* Cr3GaTiSe8 in R3m, neutral Ga interstitial, 26-atom cell, from the pure elements: PET-OMat-S (machine-learned potential) formation energy 0.88 eV
* FeSn2 in I4/mcm: optPBE-vdW (remark: not the ground state) DOS near EF (about ±0.4 eV) 0.665 states/eV per atom, spin polarisation of the electronic states near the Fermi level -26.98 %, maximum spin magnetic moment on a single atom 1.805 μ_B; vs measured: ordered moment 1.64 μB (C16 (CuAl2 type), for Fe, 5 K)
* Al4Mo3N4Ti5 in P3m1: LDA DOS near EF (about ±0.4 eV) 0.546 states/eV per atom
* Ra2LaMoO6 in I4/mmm, F substituting for O, 1 in 18: r²SCAN+SOC DOS near EF (about ±0.4 eV) 0.487 states/eV per atom
* GeMgSr in Pnma: HSE06 calculated largest eigenvalue gap in the neighborhood of the Fermi level 0.428 eV, calculated energy gap between occupied and unoccupied states 0.428 eV
* Cu4RuY5 in P4/mmm, (101) facet, 10.0 Å thick film: r²SCAN+SOC (remark: doubtful: it includes the strain energy of another functional's geometry) surface energy per unit area 1.52 J m⁻²
* AlPt5Zn2 in Pbam, substitutional Ag impurity at the Pt site (next to 1 Al, 7 Pt and 4 Zn), 1 in every 20 substituted: r²SCAN ΔE_sub 0.57 eV
* RuTi2W in P4/mmm, (110) facet, 10.9 Å thick film: r²SCAN surface energy per unit area 2.82 J m⁻²
* ReSe4W in Pmmn, sheet, 3L: rVV10 cleavage energy 0.50 J m⁻²
* GaPt2Sc2, (100) film, approximately 8 Å thick, indexed in the ordered unit cell, with Al on the outermost Ga sites: HSE12s+SOC work function φ 4.27 eV
* AgLa2Y in C2/m, neutral Ag vacancy defect, 32-site supercell, all Δμ = 0 relative to the elemental phases: r²SCAN formation energy 1.23 eV
* Al6CoRh2Ru3 in Immm, (001) facet, 18.8 Å thick film: HSE06 calculated bandgap 0.00 eV